{"compound": "YBF", "space_group": "P-3m1, trigonal", "method": "r2SCAN+rVV10", "density [g/cm³]": 4.81, "ΔE vs. competing phases [meV/atom]": 134, "cohesive energy per atom [eV per atom]": 6.06, "DOS(EF) [per eV per atom]": 0.20}
{"compound": "Cl–Si(O)–Si–SH dimer", "method": "PBE", "strain and crowding energy E_strain+crowding [eV per dimer]": 0.94, "ionization potential (IP) [eV]": 5.30}
{"compound": "O-bridged dimer H2P–Si–O–Si(O)–OCH3 (strain ε = −0.5%)", "method": "Quantum ESPRESSO (PBE, equivalent core)", "O 1s chemical shift [eV]": 0.40, "Si 2p CLS (left atom) [eV]": 1.26, "Si 2p binding energy shift of the right atom [eV]": 2.23}
{"compound": "AgPaTe3", "space_group": "Cmcm, orthorhombic", "method": "r2SCAN+rVV10", "density [g/cm³]": 8.22}
{"compound": "Sr3SbBO3 (10-13) surface", "space_group": "P6_3/mmc, hexagonal", "method": "r2SCAN+rVV10", "remark": "may be polar", "surface formation energy [J/m²]": 1.19}
{"compound": "NaBa2 (001) surface", "space_group": "I4/mmm, tetragonal", "method": "RPBE", "DFT-RPBE NH3 dissociation barrier starting from the gas-phase molecule [eV]": 0.71, "dissociation barrier of adsorbed NH3 (RPBE) [eV]": 1.15, "RPBE energy of the NH3 dissociation transition state relative to the gas-phase molecule and clean surface [eV]": 0.71, "DFT-RPBE adsorption energy Ead of molecularly adsorbed NH3 [eV]": -0.44, "RPBE dissociative adsorption energy of NH3 (adjacent fragments) [eV]": -1.65}
{"compound": "Ba3In2O5Cl2", "space_group": "I4/mmm, tetragonal", "method": "HSE06", "computed direct band gap [eV]": 3.97}
{"compound": "RbZrRh5As2 (001) surface", "space_group": "P4/mmm, tetragonal", "method": "PBE", "surface formation energy [J/m²]": 0.29}
{"compound": "PaTe2", "space_group": "P-3m1", "method": "PBEsol", "remark": "the magnetic order is undecided", "maximum local magnetic moment [μ_B]": 0.75, "saturation magnetic polarisation Js [T]": 0.11, "absolute value of the spin polarization at EF [%]": 99, "E(lowest non-FM order) − E(FM) [meV per magnetic atom]": 0.0}
{"compound": "InP: InP with 1 Be, 1 Mg and 2 H added, and 2 In removed, structure 9a5301", "method": "Our DFT code (PBEsol)", "relative energy (starting structure = 0) [eV]": 0.23}
{"compound": "BAs grown in a hydrogen ambient (10^−1 bar, 900 °C, anion share 0) with Be at a doping level of 10^18.5 cm⁻³ and given a post-growth anneal at 600 °C", "method": "VASP (PBEsol)", "remark": "an upper limit", "log10 of the compensating charge concentration in cm⁻³": 12}
{"compound": "Zr3In (211) surface", "space_group": "Pm-3m, cubic", "method": "PBE", "surface formation energy [J/m²]": 1.70}